Calculations on an O atom (bonded to 2 In, 1 Ga and 1 Zn at 1.97 to 2.27 Å) in amorphous InGaZnO4 (cooled at 3 K/ps) (defect-free, quenched sample 1) with LAK on r2SCAN geometries (remark: such values missed their lab check; a learned potential made the glass) yield a quadrupole coupling C_Q of ¹⁷O of -1.68 MHz.